PBEsol run on AsCa2SbZn (Cmc21) finished: atomic volume = 25.2 Å3/atom
PBEsol+D3(BJ) run on wurtzite BeO, shear strain of +3.6% between the [0001] and [1-100] directions finished: computed minimum direct band gap = 7.383 eV [experiment: unstrained BeO (wurtzite, P63mc): band gap 10.5 eV (approximate value)]